First-principles data

Task: estimate the SG4 result for the (110) surface plane of BeCd$_2$O$_3$ (Cmc2$_1$) (t$_{film}$ = 10.0 Å).
Answer: ionisation energy 5.2 eV

Task: estimate the DFT-PBEsol result for a nanosheet of TiPtSe$_4$.
Answer: ionisation energy 5.2 eV

Task: estimate the DFT (LDA) result for a sheet of InGeS3 (P-31m) (1 layer).
Answer: ionisation energy 6.4 eV

Task: estimate the DFT-r2SCAN result for the (110) surface plane of AuSnInSe$_3$ (Cmcm) (t$_{film}$ = 11.5 Å).
Answer: ionisation energy 5.4 eV